Computed values

| crystal | system | functional | remark | molecular desorption activation energy from the local Arrhenius slope at 250 °C [eV] | log10 of the first-order rate constant for molecular desorption in s⁻¹ at 150 °C | log10 of the first-order rate constant for molecular desorption in s⁻¹ at 250 °C | log10 of the first-order rate constant for molecular desorption in s⁻¹ at 350 °C | log10 of the first-order rate constant for molecular desorption in s⁻¹ at 450 °C |
|---|---|---|---|---|---|---|---|---|
| amorphous HfO2 with 6.7 OH per nm² | pentakis(dimethylamido)tantalum adsorbed, 1.19 nm² cell | transition-state theory on ωB97M-V//r2SCAN+rVV10 | not checked against measurements; a lower, reacted state exists; one patch of a glass that a learned potential made | 1.28 | 4.9 | 7.9 | 9.8 | 11.2 |